Computed values

Crystal; Symmetry; Case; Functional; Remark; Result
CH2C(O)CC(CH)O* → CH2C(O)CCO* + CH* on Ir(211) precovered with 3.7 O atoms/nm²; -; 1.09 nm² cell; rev-vdW-DF2; this method missed its lab check on clean surfaces' barriers; "forward barrier E_a,fwd, referenced to the adsorbed reactant 1.43 eV; reverse barrier referenced to the products adsorbed separately 1.45 eV; ΔE_a,app (covered − clean), with gas-phase reference states 1.31 eV"
alpha-Al2O3; R-3c; interstitial N, net spin 1 μB at charge +2 and 2 μB at charge +1; r2SCAN + one-dimensional multiphonon theory with HSE06 coupling; "the same atoms are lower as another defect; a lower electronic state was found; from an extrapolated curve; such values missed their lab check badly, and real capture can be far faster"; electron capture cross section by direct multiphonon emission at 300 K for the defect in charge state +2 7.6e-15 cm²
gas-phase reaction Ti(CH3O)I3 + CH3OH → Ti(CH3O)2I2 + HI; -; -; transition-state theory with Eckart tunneling on PBE0-D3(BJ)//ωB97X-D3(BJ); the same calculation in ωB97M-V missed its lab check on rates; "log10(k_∞/cm³ molecule⁻¹ s⁻¹) at 100 °C -15.1; log10(k_∞/cm³ molecule⁻¹ s⁻¹) at 200 °C -14.9; log10(k_∞/cm³ molecule⁻¹ s⁻¹) at 300 °C -14.8; log10(k_∞/cm³ molecule⁻¹ s⁻¹) at 400 °C -14.6"
arsenic vacancy with 2 added hydrogen atoms near the interface of Al2O3 on As-terminated In0.5Ga0.5As(001); -; 1.1 Å into the In0.5Ga0.5As from interface 1, the upper As-terminated (001) face of In0.5Ga0.5As against Al2O3; TASK; "one site in one model; one charge is only metastable; the same calculation in HSE06 missed its lab check"; "ε(+1/0) − E_VBM, In0.5Ga0.5As 0.90 eV; ε(+1/-1) − E_VBM, In0.5Ga0.5As 0.93 eV; ε(0/-1) − E_VBM, In0.5Ga0.5As 0.97 eV"
gas-phase dissociation CrO2(OiPr)2 → CrO2(OiPr) + OiPr; -; -; PBE0-D3(BJ)//ωB97X-D3(BJ); "not checked against measurements; the double hybrid and the other functionals disagree"; bond dissociation energy (BDE) at 0 K 2.99 eV
polar orthorhombic Hf0.5Zr0.5O2(001) thin film (space group Pca2_1) with silicon-terminated CoSi2(001) top and bottom electrodes shorted together; -; 8 cation planes thick, ordered alloy, fluorite-type CoSi2 strained to fit the film, abrupt single-domain model, polarization counted from cubic fluorite, with 1/2 F added for each outermost cation at its top interface, at the bottom electrode; PBEsol with a finer k-mesh on r2SCAN+rVV10 geometries; "the same calculation in r2SCAN+rVV10 missed its lab check; the electrode is strained by up to 5.1%; an electrode reconstructed; includes any change in the interface's bonding"; Δφ_Bn on switching P from pointing toward the electrode to pointing away from it -0.07 eV
4H-SiC; P63mc; B on Si's site next to S on C's site, 4H polytype, charge +1, Cs symmetry, atom: the defect's B, with 3 C and 1 S as neighbours; DFT (r2SCAN); -; "highest single-atom vibrational wavenumber with all other atoms frozen 693 cm^-1; Einstein-oscillator wavenumber ν̃_E for one atom vibrating along its second-stiffest axis in an otherwise rigid lattice 683 cm^-1; ν̃_E (softest axis, all other atoms fixed) 559 cm^-1"
perfect crystal of hcp Ru; -; pulled normal to (21-30) at 0 K with the lateral lattice held and no shear, in its smallest cell, which allows no slip; DFT (r2SCAN); not checked against measurements; ideal tensile strength (ITS, max. normal stress) 46.1 GPa
m-ZrO2; -; Rh-on-Zr substitution, charge +1, spin 1, about C1 symmetry, nucleus: O with 1 Rh at 2.14 Å and 3 Zr at 2.17 to 2.45 Å, 2.14 Å from the atom with the most spin; hybrid DFT (HSE06); -; "principal component of A(¹⁷O) with the smallest absolute value 0.47 MHz; ¹⁷O principal hyperfine coupling constant (middle by magnitude) 1.42 MHz; largest-magnitude principal value of the ¹⁷O hyperfine tensor -9.11 MHz; core-polarisation term of the isotropic ¹⁷O HFCC 1.82 MHz"
6-layer WSe2 in AbA BcB CaC BcB AbA BcB stacking; -; sites lettered from the bottom, anions in capitals; optB86b-vdW; not checked against measurements; "unit-cell parameter frozen at the single-layer value 3.297 angstrom; ΔV (top vacuum − bottom vacuum) -50.6 mV; 2D electric polarization along the upward surface normal -0.448 pC/m"
the gas-phase oxidative addition Ir(C2H4)Cp + Cl2 → Ir(C2H4)CpCl2; -; -; PBE0-D3(BJ)//ωB97X-D3(BJ); the same calculation in ωB97M-V missed its lab check on transition metals' reaction enthalpies; enthalpy of reaction at 298 K -357.4 kJ mol⁻¹
amorphous In-Ga-Zn oxide (In:Ga:Zn = 1:4:1); -; Zn atom (bonded to 4 O at 1.92 to 2.24 Å), defect-free, quenched sample 6; LAK on r2SCAN geometries; "such values missed their lab check; a learned potential made the glass"; ⁶⁷Zn quadrupolar coupling constant C_Q 48.5 MHz
gas-phase reaction Ir(EtCp)(CO)2 + NH2 → Ir(cyclo[C(CHCH3)CHCHCHCH])(CO)2 + NH3; -; -; ωB97M-V//ωB97X-D3(BJ); this method missed its lab check on activation energies; activation enthalpy at 298 K relative to the separated reactants on the doublet surface 19.7 kJ mol⁻¹
diamond-cubic Ge; Fd-3m; Ag on Ge's site, at the measured lattice, charge -2, spin 1/2, about Cs symmetry, nucleus: Ge with 4 Ge at 2.45 to 2.46 Å, 6.09 Å from the atom with the most spin, mean of 2 alike; hybrid DFT (HSE06); "probably depends on the cell's size; sensitive to the k-mesh"; "Voronoi spin population of the atom 0.034 electrons; spin-up minus spin-down s occupation in the atom's PAW sphere 0.004 electrons; local p-channel spin population (PAW-sphere projection) 0.017 electrons; d contribution to the site's PAW-sphere spin magnetisation 0.002 electrons"
YAl3N4; #8; Er-on-Y substitution, an ordered alloy; DFT (r2SCAN); -; "unpaired electron count excluding 4f shells at charge +1 1; unpaired electron count excluding 4f shells at charge 0 0.0"
interstitial O near the interfaces of the ZrO2/SiO2 stack on Si(001); -; 0.9 Å into the amorphous SiO2 from interface 1, the upper (001) face of Si against SiO2, bonded to 2 Si at charge +1, bonded to 2 Si at charge -2; hybrid DFT (HSE06); "one site in one model; a metastable level; its rebonding leaves an atom further out short of a bond; the defect moves or rebonds away from this site; not converged with the cell's size; this method missed its lab check"; "ε(+1/0) − E_VBM, Si 0.05 eV; CTL (+1/0) depth below the Si CBM 1.07 eV; thermodynamic transition level ε(+1/0) relative to the valence band maximum of amorphous SiO2 3.95 eV; E_C − E_t (+1/0, a-SiO2) 3.52 eV; thermodynamic transition level ε(+1/0) relative to the valence band maximum of amorphous ZrO2 3.14 eV; E_C − E_t (+1/0, a-ZrO2) 1.92 eV"
Mg on W's site in amorphous W64B20N16; -; mean over sites; RPBE on r2SCAN geometries; "not checked against measurements; a learned potential made the glass; only 2 sites gave a value; sites were chosen for an easy hop of the host's atom"; attractive interaction energy with a neighbouring W vacancy (negative if repulsive) 0.58 eV
fluorinated bixbyite Y2O3(111), with 3.1 bridging F per nm²; -; "surface O atom (bonded to H and 3 Y; 0.5 Å below the adsorbate-free surface's top heavy atom) beside reacted HCOOH (split into CHO2 (on Y) and H (on O)), coverage 0.52 per nm²"; r2SCAN on r2SCAN+rVV10 geometries; other products may be lower; "ground-state partial charge on O from Bader analysis -1.41 e; QTAIM charge of O in the presence of the core hole, including the hole's charge -1.01 e"
Mo3Si; Pm-3n; Cr3Si-type structure, in tension along [110], other stresses relaxed; RPBE; "not checked against measurements; in r2SCAN an instability sets in before the peak"; engineering strain corresponding to the ideal tensile strength 25 %
anatase TiO2; -; Mn-on-Ti substitution, net spin 2 μB at charge +1 and 3 μB at charge 0; DD-r2SCAN; "the same atoms are lower as another defect; the spin is unsure; may be a broken-symmetry spin state; such values missed their lab check"; vertical photoluminescence energy for electron capture at charge +1 1.69 eV
(111)-oriented silicon with its outermost atoms capped 1:1 by OH; -; "O atom (in Cl2MoO2; bonded to Mo; accepting an H bond from O) of reacted MoO2Cl2 (split into Cl2MoO (on O) and O (on Si)), coverage 0.87 per nm²"; r2SCAN+rVV10; "an idealized termination; other products may be lower"; "O-Mo bond distance 1.67 angstrom; accepted H-bond length (H···acceptor, O donor) 1.83 angstrom; height above the topmost non-hydrogen atom of the adsorbate-free surface 1.1 angstrom"
the reaction Al(N(CH3)2)2(Me-amd)* → Al(N(CH3)2)2* + Me-amd* on Al/Cu-terminated η2-CuAl(001) (axes b < c < a); -; Me-amd: N,N'-dimethylacetamidinate; harmonic transition-state theory on rev-vdW-DF2; "this method missed its lab check on barriers; the barrier may be too low, as DFT didn't follow the whole path"; "log10 of the forward rate coefficient in s⁻¹ at 200 °C 5.4; log10 of the forward rate coefficient in s⁻¹ at 300 °C 7.0; log10 of the forward rate coefficient in s⁻¹ at 400 °C 8.1; common logarithm of the rate constant of the back reaction in s⁻¹ per site, at 300 °C and unit coverages 0.9; log10 of the reactive sticking coefficient at 300 °C 0.0"
Rh(C2H4)2Cp adsorbed on Rh(111) precovered with 7.6 CO per nm²; -; 1.57 nm² cell; r2SCAN+rVV10//rev-vdW-DF2; "the same calculation in rev-vdW-DF2 missed its lab check on clean surfaces; the slab's lower magnetic state isn't used"; "formation energy (against Rh(C2H4)2Cp(g)) -2.62 eV; coverage-induced change in adsorption energy from the clean surface (positive if weaker) -0.85 eV"
hydroxyl-covered monoclinic HfO2(-111) with OH densities of 2.3 nm⁻² (terminal) and 2.3 nm⁻² (bridging); -; "O atom (bonded to H and C, and to Hf of the surface; donating an H bond to O) of intact adsorbed tBuOH, coverage 0.76 per nm²"; r2SCAN on r2SCAN+rVV10 geometries; -; "ground-state partial charge on O from Bader analysis -1.26 e; QTAIM charge of O in the presence of the core hole, including the hole's charge -0.77 e; core-hole-induced increase in the adsorbate's Bader electron count (overestimates CT) 0.17"